HSE06 predicts that yttrium silver germanide (Y₂AgGe₂) (#127) has a DOS within ~0.4 eV of EF of 0.349 states/eV per atom.

LDA gives a neutral vanadium-on-Mo antisite (site 2 of 3) in Mo₃VS₅Se₃ (#156) (36-site supercell) a DOS within ~0.4 eV of EF of 0.275 states/eV per atom, a spin polarization near the Fermi level of -5.11 %, a net spin magnetization integrated over the cell of 1.998 μB and a largest single-site spin moment (m_max) of 0.757 μB.

r²SCAN+SOC gives enargite-type Cu₃SbS₄ a DOS within ~0.4 eV of EF of 0.206 states/eV per atom.

r²SCAN+SOC gives neutral N at an interstitial site in CaCo₂SiGe (#107) (25-site supercell) a DOS within ~0.4 eV of EF of 0.464 states/eV per atom.

WC gives the neutral In vacancy (site 2 of 2) in In₂NAs (#26) (32-site supercell) a DOS within ~0.4 eV of EF of 0.237 states/eV per atom.

PBEsol predicts that yttrium cobalt nickel arsenide (Y₂CoNi₃As₄) (#21) (remark: doubtful: it relaxed to a cell whose proportions differ from the given one's by over 8%) has a DOS within ~0.4 eV of EF of 0.526 states/eV per atom, a spin polarization near the Fermi level of -12.98 % and a largest single-site spin moment (m_max) of 0.519 μB.

PBEsol predicts that a substitutional Zn impurity at the Pt site in lanthanum platinum palladium boride (La₂Pt₂Pd₄B) (#139) (1 of 8 replaced) has a DOS within ~0.4 eV of EF of 0.357 states/eV per atom.

PBEsol predicts that the neutral Cr vacancy in francium potassium chromium oxide (FrK₂CrO₄) (#121) (32-site supercell) has a DOS within ~0.4 eV of EF of 0.492 states/eV per atom, a spin polarization near the Fermi level of 21.05 %, a net spin magnetization integrated over the cell of 1.975 μB and a largest single-site spin moment (m_max) of 0.332 μB.

PBEsol gives Eu2Cu3AuGe4 (C222) a DOS within ~0.4 eV of EF of 1.567 states/eV per atom, a spin polarization near the Fermi level of 80.17 %, a largest single-site spin moment (m_max) of 6.460 μB and a mixing energy relative to EuCu₂Ge₂ and EuAu₂Ge₂ in the I4/mmm structure of 0.710 meV per atom.

vdW-DF2 gives a substitutional B impurity at the C site in Ti₂CSb (#166) (1 of 7 replaced) a DOS within ~0.4 eV of EF of 0.830 states/eV per atom.

HISS predicts that Pb substituting for Nb in NbAu2 (P6/mmm) (1 in 9) has a DOS within ~0.4 eV of EF of 0.357 states/eV per atom.

rVV10 predicts that neutral N at an interstitial site in Ir-Cu-Al compound IrCu₂Al₃ (#123) (24-site supercell) has a DOS within ~0.4 eV of EF of 0.285 states/eV per atom.